single gas-phase pair of neutral Y and Zr atoms, head-on approach along the lowest potential curve found, at the stated c.m. energy / scalar-relativistic PBE0 (remark: not checked against measurements) / distance of closest approach (at 1000 eV): 0.648 Å / distance of closest approach (at 3000 eV): 0.464 Å
beta-V<sub>2</sub>H in C2/m, no. 12 / r2SCAN+rVV10//rev-vdW-DF2 (remark: not checked against measurements) / harmonic free energy of formation at 200 °C (from solid V and H2 gas at 1 bar): -0.083 eV/atom / harmonic free energy of formation at 300 °C (from solid V and H2 gas at 1 bar): -0.060 eV/atom / harmonic free energy of formation at 400 °C (from solid V and H2 gas at 1 bar): -0.037 eV/atom
TiN in Fm-3m, no. 225, step edge parallel to [011] between (100) terraces, unreconstructed single-layer step, vicinal (7 -1 1) surface, terrace width 10.4 Å, second most stable edge termination in PBEsol at mid-range chemical potentials, lowest-coordinated atom Ti (CN 3), deficit of 0.5 N atoms per period relative to bulk and terraces / LDA on rescaled PBEsol geometries (remark: such dipoles came out smaller than the few measured ones) / step dipole moment per period (positive if it lowers the work function): -0.132 D
missing oxygen atom in amorphous In-Ga-Zn oxide with In, Ga and Zn in the atomic ratio 2:3:1, simulation cell of 174 atoms, sample ID 2 / DD-PBE0 + transition-state theory with r2SCAN prefactors (remark: a learned potential made the glass; not checked against measurements; the highest saddle's energy is only estimated; corrected for the glass's own relaxation) / activation energy of the defect's diffusivity (charge +2, 100 to 400 °C): 1.90 eV / log10 of the diffusivity's Arrhenius prefactor in cm²/s (charge +2, 100 to 400 °C): -1.6
ZnO, magnesium interstitial, lowest-energy structure on the migration pathway / HSE06 (remark: a rival form or path lies close; not checked against measurements) / relaxation volume (charge +2, Fermi level at the valence band top): 11.5 Å³ / relaxation volume (charge +2, Fermi level at the conduction band bottom): 16.7 Å³
Ir(111), with a quarter layer of O in fcc hollows (2×2), Cl atom (bonded to Mo, and to Ir of the surface; one of 2 alike) of intact adsorbed MoO2Cl2, coverage 0.98 per nm² / RPBE ΔSCF on r2SCAN+rVV10 geometries (remark: not checked against measurements; a bond of the surface opens) / core-level Cl 2p3/2 binding-energy shift (relative to Cl bonded to Mo in gaseous MoO2Cl2, after adding the adsorbate-free surface's work function): -2.57 eV
B2 TlLi, r2SCAN-relaxed structure / PBEsol / mean Fermi velocity: 13.3 ×10⁵ m/s
baddeleyite-type HfO<sub>2</sub>, complex formed by sulfur replacing oxygen and carbon replacing oxygen, charge -2, at a 4-fold site of O and a 3-fold site of O, C1 symmetry, local vibrational mode: the only one / r2SCAN (remark: may lie within the host's longitudinal optical band) / share of the mode's kinetic energy (on the defect's C): 0.81
substrate-free ZrO<sub>2</sub> film with a thickness of 6 cation layers, cut parallel to the (001) plane of the polar Pca21 crystal, polar axis [001], (1×2) slab, 2 OH⁻/H⁺ adsorbed on the positive/negative faces and 1 Zr-site Si per 53 Å² cell, dopants in the first cation layer of the positively polarized face / PBEsol on r2SCAN+rVV10 geometries (remark: not checked against measurements; sensitive to the arrangement of H) / change on doping in the vacuum-level step (polarization's positive face minus polarization's negative face): -0.04 eV
wurtzite-structure Al<sub>0.75</sub>Sc<sub>0.25</sub>N with 8.33% of its cation sites occupied by Gd, fully relaxed, single Al<sub>32</sub>Sc<sub>12</sub>Gd<sub>4</sub>N<sub>48</sub> SQS / r2SCAN+rVV10 / mean Born effective charge of N (perpendicular to c): -2.78 e / mean Born effective charge of N (along c): -2.93 e
tetragonal TiPbO<sub>3</sub> in P4mm, no. 99, phosphorus interstitial, dopant-favourable growth limit, μ_P − μ_P(elemental) = -2.64 eV / r2SCAN with HSE06 band edges (remark: a lower state may be missing; not checked against measurements) / formation energy with Fermi level at valence band top (charge +3): -0.51 eV / formation energy with Fermi level at valence band top (charge +1): 4.76 eV / formation energy with Fermi level at valence band top (charge 0): 6.89 eV / formation energy with Fermi level at valence band top (charge -1): 8.79 eV / formation energy with Fermi level in mid gap: 4.08 eV
gas-phase dissociation Hf(OMe)4(AsH3) → Hf(OMe)3(AsH3) + OCH3 / PBE0-D3(BJ)//ωB97X-D3(BJ) (remark: not checked against measurements) / bond dissociation energy at 0 K: 4.79 eV
H-terminated Si(100)-(2×1), one H per surface dimer atom, dichlorobis(cyclopentadienyl)hafnium adsorbed, 1.18 nm² periodic slab model / transition-state theory on rev-vdW-DF2//r2SCAN+rVV10 (remark: not checked against measurements) / log10 of the rate constant of molecular desorption in s⁻¹ (150 °C): 12.4
gaseous Si(NEt2)(OMe)2, name: (diethylamido)dimethoxosilicon / PBE0-D3(BJ)//ωB97X-D3(BJ) (remark: not checked against measurements) / vertical ionization energy: 7.03 eV / adiabatic ionization energy: 5.58 eV / vertical electron affinity: 0.28 eV / adiabatic electron affinity: 1.20 eV / anion vertical detachment energy: 1.99 eV
gaseous MgCpBr, name: bromo(cyclopentadienyl)magnesium / ωB97X-D3(BJ) / Hirshfeld charge on the Mg atom: 0.57 e / Hirshfeld charge on the cyclopentadienyl ligand: -0.21 e / Hirshfeld charge on the Br atom: -0.36 e
ZrAl<sub>3</sub> in Pm-3m, no. 221, randomly distributed Al vacancies, 8% of Al sites, equivalent to 5.8 per 100 total lattice sites / PBEsol / typical distance from Zr to the nearest Zr: 4.02 Å / typical distance from Zr to the nearest Al: 2.84 Å / typical distance from Al to the nearest Al: 2.83 Å
the gas-phase dissociative electron attachment e⁻ + InMe(vinyl) → In(vinyl)⁻ + CH3 / CCSD(T)//ωB97X-D3(BJ) (remark: not checked against measurements) / thermochemical threshold energy at 0 K: 0.76 eV
second intermediate in the aqueous cleavage of the Si-N bond of Si(NH2)3-NHSiH3 (a cluster model of silicon nitride) by two HF, 3 further explicit waters, etchant at 1 mol/L, its parts already together, associative path; at this point: adduct / ωB97M-V/SMD//B3LYP-D4 / Si-N Wiberg bond order (bond to the leaving group): 0.78 / intrinsic atomic orbital charge on the central Si: 1.78 e / intrinsic atomic orbital charge on the leaving N: -1.18 e / Si-F Wiberg bond order (new bond): 0.48
hydroxylated m-ZrO<sub>2</sub>(-111) at a bridging OH coverage of 4.5 nm⁻², N atom (bonded to 2 H and C, and to Zr of the surface; donating an H bond to O) of intact adsorbed aniline, surface coverage 0.75 nm⁻² / PBEsol ΔSCF on r2SCAN+rVV10 geometries (remark: its lab check passed, but had no case like this; a bond of the surface opens) / core-level N 1s binding energy (from the vacuum level of the adsorbate-free surface, calibrated to one measured line): 404.39 eV
HF on H-precovered Ru(0001) at one monolayer, H in fcc hollows, molecularly adsorbed at 0.99 per nm² / r2SCAN+rVV10 / shortest nonbonded distance from adsorbate H to surface Ru: 2.98 Å / largest change in F-H bond length on adsorption: 0.007 Å
oxygen adatom layer on the silicon-terminated NiSi<sub>2</sub>(111) surface, periodic surface cell of 1.15 square nanometres / rev-vdW-DF2 (remark: not checked against measurements; the surface itself rearranges; lies above a mixture of thinner and denser layers in rev-vdW-DF2; may be far too high, as forms that rebuild the surface were set aside) / mean formation energy per adsorbate (10.4 per nm², against O2(g)): -2.86 eV
WSi<sub>2</sub> in I4/mmm, no. 139, Si-site Sn at a (110) planar stacking fault (SF), displacement vector 1/4[1-11] / r2SCAN (remark: not checked against measurements) / segregation energy (on the site nearest the fault plane, negative if bound): 0.116 eV / segregation energy (on the lowest site near the fault, negative if bound): -0.012 eV
Cu in Fm-3m, no. 225, free-standing (100) nanofilm (thickness 0.72 nm), 4-atomic-layer slab, ordered F adsorption on the top side at a coverage of 7.8 × 10¹⁴ atoms/cm² / RPBE on rescaled r2SCAN geometries (remark: this method missed its lab check on elements' work functions) / work function (mean of the top and bottom faces): 5.45 eV
2×1 reconstruction of the Si<sub>0.5</sub>Ge<sub>0.5</sub> (100) surface terminated with one hydrogen per dimerized atom, Mo(CO)6 adsorbed, 1.22 nm² supercell, gas pressure 10 Pa / transition-state theory on HSE06-D3(BJ)//r2SCAN+rVV10 (remark: not checked against measurements; one random arrangement of the alloy) / log10 of the equilibrium fractional coverage by the intact molecule, ignoring reactions (250 °C): -8.0